Compound & Symmetry & Case & Theory & Result \\
\hline
CsCl-type nickel monoaluminide & - & strained +4.5% in shear between [110] and [001] & AM05 & density of states within about 0.2 eV of the Fermi level 0.408 states/eV per atom; mean Fermi velocity 7.354 10⁵ m/s; energy relative to the unstrained cell 9.648 meV/atom; shear stress 5.879 GPa \\
fcc yttrium & #225 & - & DFT (PBEsol) & elastic constant C44 35.17 GPa \\